DFT results

crystal, case, method, remark, result
polar orthorhombic (Pca21) ZrO2 with Zn on 3.12% of the cation sites and compensating vacancies on 1.56% of the O sites, "(111) film at 0% biaxial strain, one quasi-random Zr31ZnO63 cell, single domain, axis 1 the long one and 3 along the polarization as counted from fluorite", r²SCAN, not checked against measurements, piezoelectric constant e33 -1.35 C/m²; piezoelectric constant e31 -1.92 C/m²; piezoelectric constant e32 -1.91 C/m²; piezoelectric constant e15 -0.28 C/m²; piezoelectric constant e24 0.68 C/m²
B-doped wurtzite Al0.75Sc0.25N with B on 12.5% of cation sites, "stress-free, one quasi-random Al30Sc12B6N48 cell, single domain", HSE06, not checked against measurements, "piezoelectric constant e33 2.80 C/m²; piezoelectric constant e31 -0.64 C/m²; piezoelectric constant e15 -0.21 C/m²; piezoelectric constant e31,f of a clamped film -2.21 C/m²"
wurtzite-structure GaN containing 12.5 at.% magnesium and 12.5 at.% zirconium relative to total cations, "stress-free, one quasi-random Ga36Mg6Zr6N48 cell, single domain", r²SCAN, not checked against measurements, "piezoelectric constant e33 1.59 C/m²; piezoelectric constant e31 -0.53 C/m²; piezoelectric constant e15 -0.25 C/m²; piezoelectric constant e31,f of a clamped film -1.17 C/m²"
polar orthorhombic (Pca21) ZrO2 with Zn on 3.12% of the cation sites and Mo on 3.12% of the cation sites, "stress-free, one quasi-random Zr30ZnMoO64 cell, single domain, axis 1 the long one and 3 along the polarization as counted from fluorite", GGA-PBEsol, not checked against measurements, piezoelectric constant e33 -1.78 C/m²; piezoelectric constant e31 -2.35 C/m²; piezoelectric constant e32 -2.10 C/m²; piezoelectric constant e15 -0.32 C/m²; piezoelectric constant e24 0.76 C/m²
"layer-ordered wurtzite GaN with Sc on 41.7% of cation sites, all in every second (0001) cation layer", "stress-free, Ga28Sc20N48 cell, single domain", GGA-PBEsol, not checked against measurements, "piezoelectric constant e33 1.44 C/m²; piezoelectric constant e31 -0.40 C/m²; piezoelectric constant e15 -0.30 C/m²; piezoelectric constant e31,f of a clamped film -1.17 C/m²"
Ca-doped wurtzite Zn0.67Mg0.33O with Ca on 4.17% of cation sites, "stress-free, one quasi-random Zn30Mg16Ca2O48 cell, single domain", LDA, not checked against measurements, "piezoelectric constant e33 1.55 C/m²; piezoelectric constant e31 -0.67 C/m²; piezoelectric constant e15 -0.48 C/m²; piezoelectric constant e31,f of a clamped film -1.62 C/m²"
wurtzite-structure AlN containing 4.17 at.% zinc and 4.17 at.% tin relative to total cations, "stress-free, one quasi-random Al44Zn2Sn2N48 cell, single domain", GGA-PBEsol, not checked against measurements, "piezoelectric constant e33 1.55 C/m²; piezoelectric constant e31 -0.63 C/m²; piezoelectric constant e15 -0.36 C/m²; piezoelectric constant e31,f of a clamped film -1.11 C/m²"
polar orthorhombic (Pca21) ZrO2 with Gd on 6.25% of the cation sites and compensating vacancies on 1.56% of the O sites, "(001) film at 0% biaxial strain, one quasi-random Zr30Gd2O63 cell, single domain, axis 1 the long one and 3 along the polarization as counted from fluorite", r²SCAN+rVV10, not checked against measurements, piezoelectric constant e33 -1.24 C/m²; piezoelectric constant e31 -0.74 C/m²; piezoelectric constant e32 -1.64 C/m²; piezoelectric constant e15 -0.04 C/m²; piezoelectric constant e24 0.85 C/m²
"ZrO2 in the polar orthorhombic Pca2_1 structure with Gd replacing 6.25% and Ti replacing 3.12% of the cations, charge-balanced by vacancies on 1.56% of the O sites", "stress-free, one quasi-random Zr29Gd2TiO63 cell, single domain, axis 1 the long one and 3 along the polarization as counted from fluorite", HSE06, not checked against measurements, piezoelectric constant e33 -1.82 C/m²; piezoelectric constant e31 -2.59 C/m²; piezoelectric constant e32 -2.26 C/m²; piezoelectric constant e15 -0.27 C/m²; piezoelectric constant e24 0.61 C/m²
Sc-doped wurtzite AlN with Sc on 16.7% of cation sites, "(0001) film at -1% biaxial strain, one quasi-random Al40Sc8N48 cell, single domain", LDA, not checked against measurements, "piezoelectric constant e33 1.88 C/m²; piezoelectric constant e31 -0.78 C/m²; piezoelectric constant e15 -0.39 C/m²; piezoelectric constant e31,f of a clamped film -1.62 C/m²"
"vacancy-compensated Y-doped Pca2₁ ZrO2, Y on 6.25% of cation sites and vacancies on 1.56% of O sites", "stress-free, one quasi-random Zr30Y2O63 cell, single domain, axis 1 the long one and 3 along the polarization as counted from fluorite", LDA, not checked against measurements, piezoelectric constant e33 -1.63 C/m²; piezoelectric constant e31 -0.71 C/m²; piezoelectric constant e32 -1.62 C/m²; piezoelectric constant e15 -0.08 C/m²; piezoelectric constant e24 0.77 C/m²
wurtzite GaN with Li on 12.5% of the cation sites and Hf on 25% of the cation sites, "stress-free, one quasi-random Ga30Hf12Li6N48 cell, single domain", LDA, not checked against measurements, "piezoelectric constant e33 2.88 C/m²; piezoelectric constant e31 -0.57 C/m²; piezoelectric constant e15 -0.22 C/m²; piezoelectric constant e31,f of a clamped film -2.47 C/m²"
"vacancy-compensated Sc-doped Pca2₁ HfO2, Sc on 6.25% of cation sites and vacancies on 1.56% of O sites", "(111) film at -3% biaxial strain, one quasi-random Hf30Sc2O63 cell, single domain, axis 1 the long one and 3 along the polarization as counted from fluorite", r²SCAN+rVV10, not checked against measurements, piezoelectric constant e33 -1.83 C/m²; piezoelectric constant e31 -0.81 C/m²; piezoelectric constant e32 -1.53 C/m²; piezoelectric constant e15 -0.06 C/m²; piezoelectric constant e24 0.71 C/m²
"defective WZ GaN ([V_cation] = 2.08% of cation sites, [V_N] = 2.08% of N sites, mutually compensating)", "stress-free, Ga47N47 cell, single domain", LDA, "not checked against measurements; the gap is narrow, which makes responses unsure", "piezoelectric constant e33 0.77 C/m²; piezoelectric constant e31 -0.52 C/m²; piezoelectric constant e15 -0.33 C/m²; piezoelectric constant e31,f of a clamped film -0.72 C/m²"
wurtzite AlN with Zn on 8.33% of the cation sites and Hf on 8.33% of the cation sites, "(0001) film at 0% biaxial strain, one quasi-random Al40Zn4Hf4N48 cell, single domain", GGA-PBEsol, not checked against measurements, "piezoelectric constant e33 1.86 C/m²; piezoelectric constant e31 -0.70 C/m²; piezoelectric constant e15 -0.33 C/m²; piezoelectric constant e31,f of a clamped film -1.42 C/m²"
wurtzite AlN with In on 33.3% of the cation sites, "(0001) film at -1% biaxial strain, one quasi-random Al32In16N48 cell, single domain", r²SCAN+rVV10, not checked against measurements, "piezoelectric constant e33 1.15 C/m²; piezoelectric constant e31 -0.66 C/m²; piezoelectric constant e15 -0.46 C/m²; piezoelectric constant e31,f of a clamped film -1.01 C/m²"